Q: What does rev-vdW-DF2 + harmonic transition-state theory give for outward diffusion of F at the Ru/Si-terminated CsCl-type RuSi(110) surface (1.4 F atoms/nm², from its most stable site up to 2.15 Å deep to that on the surface) (remark: not checked against measurements; the shallow and deep sites lie at nearly one depth; a host atom moved far off its site; metastable, as a structure with a displaced host atom lies lower; rough, as the saddle is mainly a motion of other atoms; the saddle leads to a state with a displaced host atom)?
A: The decimal logarithm of the rate constant k in reciprocal seconds at 200 °C is 12.4, the decimal logarithm of the rate constant k in reciprocal seconds at 300 °C is 12.5 and the decimal logarithm of the rate constant k in reciprocal seconds at 400 °C is 12.5.